{"formula": "Au(111) deposited on BaF2(110)", "xc": "r2SCAN+rVV10 with HSE06 band edges", "electron Schottky barrier [eV]": 5.01}
{"formula": "4H-SiC/a-CaTiO3 interface", "xc": "r²SCAN", "remark": "a learned potential made the glass", "insulator density [g/cc]": 3.19, "relative permittivity of the insulating film at optical frequencies": 3.72}
{"formula": "VN(100)/PbS(100), lattice match 2", "xc": "r2SCAN+rVV10", "remark": "this method failed a lab check: work of separation", "interfacial work of separation [J m-2]": 0.593}
{"formula": "La/InP(100) contact", "xc": "r2SCAN with HSE06 band edges", "remark": "this method failed a lab check: a barrier's change between two contacts on one III–V crystal; this method failed a lab check: a barrier's change between two nitrides or other such compounds on Si or Ge", "electron Schottky barrier [eV]": -0.0589, "hole Schottky barrier [eV]": 1.39}
{"formula": "Rh/InGaAs2(110) contact", "xc": "r2SCAN with HSE06 band edges", "remark": "this method failed a lab check: a barrier's change between two contacts on one III–V crystal; this method failed a lab check: a barrier's change between two nitrides or other such compounds on Si or Ge", "electron Schottky barrier [eV]": 0.00177, "hole Schottky barrier [eV]": 0.517}
{"formula": "Cu(111)/RbTmO2(0001)", "xc": "r2SCAN+rVV10", "remark": "this method failed a lab check: work of separation", "interfacial work of separation [J m-2]": 0.469}
{"formula": "4H-SiC/a-NbO1.52N0.65 interface", "xc": "r²SCAN", "remark": "a learned potential made the glass", "insulator density [g/cc]": 4.02, "relative permittivity of the insulating film at optical frequencies": 5.09}
{"formula": "Si0.15625Ge0.84375/Ge on Si0.53125Ge0.46875(001)", "xc": "HSE06 with spin–orbit coupling", "conduction band offset (Ge relative to Si0.15625Ge0.84375) [eV]": 0.0614, "valence band offset (Si0.15625Ge0.84375 relative to Ge) [eV]": -0.164, "theoretical bandgap of Si0.15625Ge0.84375 [eV]": 0.779, "theoretical bandgap of Ge [eV]": 0.676}
{"formula": "I4/mmm CaO2(001) on Fm-3m CaO(100), fit 2", "xc": "r2SCAN+rVV10", "interfacial work of separation [J m-2]": 0.516, "minimum interfacial distance [Å]": 2.38, "dipole-induced potential shift at the interface [eV]": 0.557}
{"formula": "Sr3V2O8(0001) with a CdCl2(0001) overlayer", "xc": "r2SCAN+rVV10 with HSE06 band edges", "valence band offset (CdCl2 relative to Sr3V2O8) [eV]": -3.33, "conduction band offset (CdCl2 relative to Sr3V2O8) [eV]": -3.70}
{"formula": "WP2(010)/ZrS2(0001)", "xc": "r2SCAN+rVV10", "minimum interfacial distance [Å]": 3.28, "dipole-induced potential shift at the interface [eV]": -0.385}
{"formula": "Ag/Ge(111) contact", "observed": "Ag on Ge: Schottky barrier for electrons = 0.54 eV (300 K, typical value, clean interface, zero field)", "xc": "r2SCAN with HSE06 band edges", "electron Schottky barrier [eV]": 0.671, "hole Schottky barrier [eV]": -0.0180}
{"formula": "tetragonal Nd2ScSi2", "sg": "No. 127", "xc": "r²SCAN", "remark": "4f moments left out", "site magnetic moment (max.) [μ_B]": 0.15, "magnetisation μ_0M [T]": 0.04, "magnitude of the spin polarisation P at the Fermi energy [%]": 13, "min(E_non-FM) − E_FM [meV per magnetic atom]": 5}
{"formula": "interface of In0.1875Al0.125Ga0.6875As with In0.4375Ga0.5625As0.8125P0.1875 on GaAs(001)", "xc": "HSE06 with spin–orbit coupling", "conduction band offset (In0.4375Ga0.5625As0.8125P0.1875 relative to In0.1875Al0.125Ga0.6875As) [eV]": -0.194, "valence band offset (In0.1875Al0.125Ga0.6875As relative to In0.4375Ga0.5625As0.8125P0.1875) [eV]": -0.0503, "theoretical bandgap of In0.1875Al0.125Ga0.6875As [eV]": 1.23, "theoretical bandgap of In0.4375Ga0.5625As0.8125P0.1875 [eV]": 0.985}
{"formula": "Sb(0001) deposited on NaCl(001)", "xc": "r2SCAN+rVV10", "remark": "this method failed a lab check: a work of adhesion's change between two substrates", "interfacial work of separation [J m-2]": 0.210, "work of adhesion (capped at twice the metal surface energy) [J m-2]": 0.215, "Young–Dupré contact angle [deg]": 107}
{"formula": "tetragonal Zr2N", "sg": "No. 136", "xc": "r²SCAN", "mean atomic volume [A^3/atom]": 16.1}